Calculated properties

Formula, Space group, Case, Theory, Remark, Result
amorphous SiO₂ surface with OH at an areal density of 4.1 nm⁻², -, "surface O atom (bonded to H and Si, and to Al of the adsorbate; 0.5 Å below the adsorbate-free surface's top heavy atom) beside the adsorbed product of the step O-H* + O-AlBr2* → (O)2AlBr* + HBr (earlier: AlBr3 monomer binds at O-H and loses Br as HBr), surface coverage 0.69 nm⁻²", r²SCAN ΔSCF on r²SCAN+rVV10 geometries, "its lab check passed, but had no case like this; one small patch, and a learned potential made the glass; the surface is metastable, as it has a lower form; the product may have lower forms", "O 1s BE (vs. E_vac of the adsorbate-free surface, one-point calibration to experiment) 540.32 eV; O 1s BE shift from the substrate signal 2.11 eV; initial-state contribution to the O 1s core-level shift relative to the substrate peak 1.82 eV; O 1s final-state shift vs. the substrate line 0.29 eV"
beta-Ga2O3, C2/m, "Be on Ga's site, charge 0, at a 4-fold site of Ga, Cs symmetry, atom: the defect's Be, with 4 O as neighbours", HSE06 at r²SCAN's lattice, -, highest local vibrational mode (LVM) frequency with only this atom allowed to move 754 cm-1